crystal  case  functional  remark  charge state at the electrode Fermi level [e]  number of electrons donated to the metal gate by the defect, Bader partitioning  Bader charge on O [e]
interstitial O in a heterostructure of monoclinic HfO2(010) between TiN(001) electrodes  9.4 Å from the electrode's outer plane at interface 1, in the monoclinic HfO2, 9.4×10¹³ per cm²  LAK  one site in one model; the defect moves or rebonds away from this site  -2  -0.95  -1.41